DFT results

gas-phase ion-pair formation e⁻ + CoCp(CO) → Co(CO)⁺ + Cp⁻ + e⁻ by ωB97M-V//ωB97X-D3(BJ) (remark: not checked against measurements; unsure, as CCSD(T) disagrees) -> minimum energy thermochemically required for the reaction at 0 K 8.65 eV